Calculated properties

- orthorhombic Cr₃Ni₃Pd (Pbcm): r²SCAN largest atomic magnetic moment 2.90 μ_B, volume magnetization μ0M 0.00 T, abs(P(EF)) 0.00 %
- Tm3ScS6 (C2/m): r²SCAN (remark: 4f moments left out) magnetic moment 0.0 μB/atom
- orthorhombic MnTiTe₂ (Pnma): r2SCAN+rVV10 largest atomic magnetic moment 4.28 μ_B, volume magnetization μ0M 0.00 T, abs(P(EF)) 0.00 %, energy change from FM to the most stable non-FM ordering -114 meV per magnetic atom
- triclinic FeScGeSe₅ (P-1): r2SCAN+rVV10 largest atomic magnetic moment 3.40 μ_B, volume magnetization μ0M 0.00 T, energy change from FM to the most stable non-FM ordering -197 meV per magnetic atom